Ti6VSb2 in P-62m, neutral N interstitial, 27-atom cell
functional: rev-vdW-DF2
density of states within about 0.4 eV of the Fermi level: 1.022 states/eV per atom

Hf2Zr2S5Te3 in Pm, #6
functional: rVV10
volume: 26.5 Å³/atom

SiC in P3m1, Rh substituting for Si (site 5 of 5), 1 in 20
functional: DD-PBE0
remark: doubtful
computed widest gap near the Fermi level: 0.821 eV
net spin moment of the cell: 0.986 μB
largest spin moment on one atom: 0.475 μB
experimental value: undoped SiC (phase not stated): band gap = 3.3 eV

LiAgAlGaS4 in I-4
functional: r2SCAN meta-GGA
elastic constant C33: 74.37 GPa
elastic constant C44: 32.93 GPa
energy of mixing from LiAgAl2S4 and LiAgGa2S4 in the I-4 structure: 2.413 meV/atom
Poisson's ratio (Hill average): 0.323
longitudinal speed of sound in a polycrystal: 5.086 km/s
transverse speed of sound in a polycrystal: 2.603 km/s